Simulation summary

1. Zr2NiAs (P21/m): Meep, on r²SCAN+rVV10 wire-grid polarisation extinction ratio for 193 nm light 22.0 dB, transmission of the wire grid at 193 nm 30 %
2. orthorhombic holmium orthoferrite: Meep, on r²SCAN+U with the gap of HSE06 wire-grid polarisation extinction ratio for 193 nm light 18.8 dB, transmission of the wire grid at 193 nm 36 %